Simulation summary

Q: What does r2SCAN give for a neutral missing O atom in PbPdO2 (lead palladium oxide) (space group Imma) (O-rich limit)?
A: The formation energy is 2.90 eV.

Task: estimate the r2SCAN result for Hf2ZrN2 (hafnium zirconium nitride) (space group R-3m).
Answer: elongation of the equilibrium shape 1.13, flatness of the equilibrium shape 1, share of the equilibrium shape on its main form of face 94 %, mean surface energy of the equilibrium shape 1.75 J/m², formation energy of a 5 nm particle -1.391 eV per atom and sphericity of the equilibrium shape 0.83

Task: estimate the r2SCAN result for LiYAg2Sb2 (lithium yttrium silver antimonide) (space group P-3m1).
Answer: volume 22.2 Å³ per atom

Task: estimate the r2SCAN result for a He interstitial in Hf12TiN7 (hafnium titanium nitride) (space group R-3).
Answer: binding energy of one added He atom -2.92 eV, volume that one added He atom takes up 5.0 Å³ and change of the cell's net moment with one He atom added 0.00 μB

Q: What does r2SCAN+rVV10 give for In2S3 (indium sulfide) (space group I4_1md)?
A: The calculated least direct gap is 2.25 eV.
Experiment gives In2S3 (β, I41/amd) a smallest direct gap of 2.03 eV (300 K, optical).

Task: estimate the r2SCAN result for Nb48Si15As (space group P1).
Answer: formation energy -0.48 eV per atom

Task: estimate the the study of a defect (r2SCAN, against HSE06's band edges) result for a Ni interstitial in BeSnP2 (beryllium tin phosphide) (space group I-42d).
Answer: defect's formation energy in mid-gap, under the growth that favours it 1.75 eV and interstitial's formation energy in mid-gap, from its element 1.18 eV

Q: What does r2SCAN+U give for ordered CaW0.125Mo1.875O4 (space group C2)?
A: The volume is 13.6 Å³ per atom.

Q: What does PBEsol give for IrB2 (iridium boride) (space group Pmmn)?
A: The formation energy is -0.12 eV per atom.

Q: What does r2SCAN give for the (010) surface of MnFeB3 (manganese iron boride) (space group Cmcm) (remark: on (010), next to B and Fe, at a higher saddle than the lowest, with the bond at 1.74 Å)?
A: The transition-state energy for splitting N2 in r2SCAN is 2.364 eV.

Q: What does r2SCAN give for Zr4SiTe2 (space group Pnma)?
A: The net magnetic moment is 0.00 μB per atom.

Q: What does r2SCAN give for rhombohedral AlBiO3 (space group R3c)?
A: The electronic permittivity by r2SCAN is 5.51.

Q: What does r2SCAN give for CaTi2N3 (calcium titanium nitride) (space group Immm)?
A: The net magnetic moment is 0.00 μB per atom.

Task: estimate the r2SCAN+rVV10 result for CaB2N2H10 (space group C2).
Answer: net magnetic moment 0.00 μB per atom

Q: What does r2SCAN give for Y4CoGa3 intermetallic (space group Pmm2)?
A: The bulk modulus is 68 GPa.

Q: What does r2SCAN+rVV10 give for the (101) surface of Y2GaAs (space group Cmcm)?
A: The work function is 3.65 eV.